Zr3ScGe2 [P-4m2] by MACE-MPA-0 (machine-learned potential) => shear modulus (Hill average) 61.06 GPa, Young's modulus (Hill average) 151.3 GPa, elastic constant C11 144.6 GPa, elastic constant C12 76.86 GPa, elastic constant C13 58.26 GPa, elastic constant C33 194.9 GPa
ZnBeS2 [Pmn21] by PBEsol => transverse speed of sound in a polycrystal 3.677 km/s, elastic Debye temperature 478.4 K
ordered Sc0.5Al0.5N [Pmc21] by LDA => formation energy -2.0 eV/atom
In2BaO2 [I41/amd] by r2SCAN (remark: without LO-TO splitting) => highest zone-center phonon 421 cm-1
Co5Nb [Cmmm] by PBEsol => density of states within about 0.2 eV of the Fermi level 1.095 states/eV per atom, spin polarisation near the Fermi level -39.86 %, shear modulus (Hill average) 111.1 GPa, Young's modulus (Hill average) 288.1 GPa, largest spin moment on one atom 1.242 μB, Poisson's ratio (Hill average) 0.297
Ni3Fe [P4/mmm] by PBEsol+SOC (remark: not the ground state) => magnetic moment 0.1 μB/atom [experiment: Fe0.25Ni0.75 (Pm-3m): saturation moment per atom 1.22 μB (single crystal, 300 K, atomically ordered, volume magnetization)]
ScAuS2 [R-3m] by r2SCAN => density 5.587 g/cm³, mean distance to the nearest neighbour 2.361 Å, lattice constant a 3.792 Å, lattice constant c 21.92 Å, mean distance from the Sc site to its 6 nearest neighbours 2.580 Å
PdSrH4 [Immm] by r2SCAN => hole mass (harmonic mean over directions) 0.724 m_e